We ran CCSD(T)//ωB97X-D3(BJ) on the gas-phase dissociation RhCl(CO) → Rh(CO) + Cl (remark: not checked against measurements; a ground state's spin is unsure) and found that its 0 K bond dissociation energy is 3.28 eV. When the gas-phase dissociation AlMe2(nBu) → AlMe2 + nBu is calculated with B2GP-PLYP-D3(BJ)//ωB97X-D3(BJ) (remark: not checked against measurements), the 0 K bond dissociation energy is 3.28 eV. When the gas-phase dissociation AsOF2 → AsOF + F is calculated with B2GP-PLYP-D3(BJ)//ωB97X-D3(BJ) (remark: not checked against measurements), the 0 K bond dissociation energy is 2.19 eV. We ran r²SCAN-D4//ωB97X-D3(BJ) on the reaction Ir(CO)(PF3)(g) → Ir(CO)(g) + PF3(g) (remark: not checked against measurements) and found that its 0 K bond dissociation energy is 1.95 eV. We ran r²SCAN-D4//ωB97X-D3(BJ) on the reaction Ga(OH)3(g) → Ga(OH)2(g) + OH(g) (remark: not checked against measurements) and found that its 0 K bond dissociation energy is 4.14 eV. We ran B2GP-PLYP-D3(BJ)//ωB97X-D3(BJ) on the gas-phase dissociation BHMe2 → BMe2 + H (remark: not checked against measurements) and found that its 0 K bond dissociation energy is 4.34 eV. When the reaction CoH(CO)4(g) → CoH(CO)3(g) + CO(g) is calculated with ωB97M-V//ωB97X-D3(BJ) (remark: not checked against measurements), the 0 K bond dissociation energy is 1.35 eV. We ran PBE0-D3(BJ)//ωB97X-D3(BJ) on the reaction RuBr(CO)3(g) → RuBr(CO)2(g) + CO(g) (remark: not checked against measurements) and found that its 0 K bond dissociation energy is 1.34 eV. We ran r²SCAN-D4//ωB97X-D3(BJ) on the gas-phase dissociation CuCl(py) → CuCl + pyridine (py: pyridine) (remark: not checked against measurements) and found that its 0 K bond dissociation energy is 2.20 eV. When the gas-phase dissociation Mo(CO)4(OH2) → Mo(CO)3(OH2) + CO is calculated with B2GP-PLYP-D3(BJ)//ωB97X-D3(BJ) (remark: not checked against measurements), the 0 K bond dissociation energy is 1.60 eV. When GaHFCl → GaHCl + F (gas phase) is calculated with B2GP-PLYP-D3(BJ)//ωB97X-D3(BJ) (remark: not checked against measurements), the 0 K bond dissociation energy is 5.45 eV. We ran ωB97M-V//ωB97X-D3(BJ) on AlFCl2 → AlCl2 + F (gas phase) (remark: not checked against measurements) and found that its 0 K bond dissociation energy is 6.62 eV.